crystal; symmetry; system; functional; remark; result
dissociation of SiHN(C(CH₃)(NCH(CH₃)₂))(CH(CH₃)₂)* into iPr-amd* and SiH* on Si-terminated CoSi₂(111); -; iPr-amd: N,N'-diisopropylacetamidinate; RPBE//rev-vdW-DF2; -; reaction barrier measured from the adsorbed reactant 0.79 eV
3C-CSi; F4̄3m; Li substituting for C; DFT (r2SCAN); -; "distance between Li and its nearest neighbor C in the +2 charge state 1.95 angstrom; distance of the Li atom from the lattice site, charge +2 1.69 angstrom"
gas-phase reaction CFCOH → CFCO + H; -; -; PBE0-D3(BJ); -; "reaction enthalpy at 298 K 257.9 kJ/mol; ΔS_reaction (T = 298 K, P = 1 bar) 115 J/(mol K)"
free-standing (011) slab of monoclinic (P21/c) HfO₂ with 3 cation layers; -; unpassivated; r2SCAN+rVV10; not checked against measurements; "cation layer 1–2 spacing (numbering from the higher-E_vac side) 1.408 angstrom; cation layer 2–3 spacing (numbering from the higher-E_vac side) 2.046 angstrom"
Hf₀.₅Zr₀.₅O₂, tetragonal, S.G. P42/nmc; -; epitaxially strained to the (011) plane of the polar phase at -1% biaxial strain, in its own lowest-energy orientation, single Hf₁₆Zr₁₆O₆₄ SQS; r2SCAN+rVV10; "this method missed its lab check; functionals disagree widely"; "one third of the trace of the static dielectric tensor at fixed strain 79.4; clamped static out-of-plane κ for a fourfold axis lying in the film plane 168.5; ε_min^S (static, smallest principal value) 17.6; median principal value of the static relative permittivity tensor, constant strain 52.3; ε_max^S (static, largest principal value) 168.5"
Si dangling bond (back-bonded to two Ge and one Si) near the HfO₂/SiO₂/Si₀.₇₅Ge₀.₂₅(001) interface with Si₀.₇₅Ge₀.₂₅ strained to Si; -; 0.6 Å into the Si0.75Ge0.25 from interface 4, the lower (001) face of Si0.75Ge0.25 against SiO2, total charge 0, reaction: Si-H → H in one of that atom's back bonds; r2SCAN + transition-state theory with a kT/h prefactor; "one path at one site in one model; the same calculation in HSE06 missed its lab check"; "log10 kf (kf in s⁻¹, ZPE-corrected) at 125 °C -5.1; log10 kf (kf in s⁻¹, ZPE-corrected) at 400 °C 2.5; common logarithm of the zero-point-corrected back-reaction rate in s⁻¹ at 125 °C 10.6; common logarithm of the zero-point-corrected back-reaction rate in s⁻¹ at 400 °C 11.7"
gaseous C(OH); -; name: hydroxocarbon; binary-encounter-Bethe (BEB) theory on Hartree-Fock orbitals with an ωB97M-V threshold; not checked against measurements; "electron-impact TICS at 70 eV 3.56 Å²; electron-impact TICS at 100 eV 3.58 Å²; electron-impact TICS at 200 eV 2.99 Å²; electron-impact TICS at 500 eV 1.83 Å²; electron-impact TICS at 1000 eV 1.13 Å²"
aqueous conversion of [TiCl2(H2O)4]²⁺ (octahedral, singlet) to [TiCl2(H2O)5]²⁺ (pentagonal bipyramidal, singlet); -; balanced with H2O(l); ωB97M-V/SMD//B3LYP-D4 with no outer waters; not checked against measurements; ΔG° at 25 °C 25.1 kJ/mol
formation of ScBr₂* and CH₃C(CH₂)CH₃* from Sc(CH₃C(CH₂)CH₃)Br₂* on Al₃Sc(111) terminated by both Al and Sc atoms; -; -; harmonic transition-state theory on r2SCAN+rVV10//rev-vdW-DF2; the same calculation in rev-vdW-DF2 missed its lab check on barriers; "base-10 logarithm of the forward reaction rate constant in s⁻¹ at 200 °C 3.4; base-10 logarithm of the forward reaction rate constant in s⁻¹ at 300 °C 4.9; base-10 logarithm of the forward reaction rate constant in s⁻¹ at 400 °C 5.9; log10 of the reverse rate coefficient in s⁻¹ per surface site at 300 °C, for unit coverages of the reacting species 8.5"
3rd TS for Ge-O cleavage with HF₂⁻(aq) as the etching species and the GeCl₃-OGeH₃ cluster standing in for GeO₂; -; "3 further explicit waters, etchant at 1 mol/L, associative path; at this point: 2 H transfers"; ωB97M-V/SMD//B3LYP-D4; -; "Wiberg bond order between the central Ge and the leaving O 0.54; IAO net charge q(Ge) of the central atom 1.33 e; net atomic charge of the leaving O from IAO population analysis -0.83 e"
dried amorphous SiO2, with strained, exposed Si and 1.4 free OH per nm²; -; reaction SnCl4 → SnCl3* + Cl*, 1.45 nm² cell; rev-vdW-DF2//r2SCAN+rVV10; "r2SCAN+rVV10 missed its lab check on barriers; an unconfirmed saddle; one patch of a glass that a learned potential made; the slab has a lower form"; "reaction barrier from the adsorbed state 0.54 eV; transition-state energy referenced to the reactants at infinite separation -0.15 eV"
dissociative ionization of gas-phase TeOF by electron impact to give TeF⁺ + O + 2e⁻; -; -; B2GP-PLYP-D3(BJ)//ωB97X-D3(BJ); not checked against measurements; thermodynamic threshold energy at 0 K 12.96 eV
(2×1)-reconstructed Ge(100) surface with each dimer atom capped by a single H; -; etch step (*Ge)2(*GeH)GeH + H2O(g) → (*Ge)2(*GeH)Ge(OH) + H2(g) (H2O replacing H), simulation box with 1.28 nm² in-plane area; HSE06-D3(BJ)//r2SCAN+rVV10 with a ωB97M-V cluster correction; not checked against measurements; "energy change on adsorption of the intact reactant (negative if bound) -0.23 eV; reaction energy from separated reactants to separated products 0.08 eV; reaction energy from separated reactants to adsorbed products 0.01 eV; E_des of the gaseous product 0.07 eV"
gas-phase reaction Zr(MeCp)Me3 → Zr(MeCp)Me2 + Me; -; -; PBE0-D3(BJ); -; "r(Zr-C), leaving ligand, reactant geometry 2.237 angstrom; total bond order to the leaving ligand (Wiberg-Mayer analysis) 0.84; inverse compliance constant of the breaking bond 169 N/m; Bader fragment charge of the leaving ligand before dissociation -0.57 e; ΔE_elec for dissociation into unrelaxed fragments 355 kJ/mol"
pristine molybdenum (110) substrate; -; "surface Mo atom (bonded to 10 Mo, and to Ge of the adsorbate; 0.1 Å above the adsorbate-free surface's top heavy atom) beside reacted GeH4 (split into GeH (on Mo) and 3 × H (on Mo)), surface coverage 0.89 nm⁻²"; r2SCAN ΔSCF on r2SCAN+rVV10 geometries; "its lab check passed, but had no case like this; other products may be lower"; "BE(Mo 3d5/2) relative to the Fermi edge with single-line experimental calibration 227.77 eV; Mo 3d5/2 CLS relative to the substrate component -0.13 eV; initial-state contribution to the substrate-referenced molybdenum 3d5/2 binding-energy shift 0.00 eV; final-state (screening) contribution to the Mo 3d5/2 binding energy shift from the substrate line -0.13 eV"
A-La₂O₃; -; Zn substituting for La, total spin moment of 0 μB in the -1 charge state and 1 μB in the -2 charge state; HISS; "one charge is never the lowest (negative U); such values missed their lab check"; vertical photoionisation energy for electron release from charge state -2 1.99 eV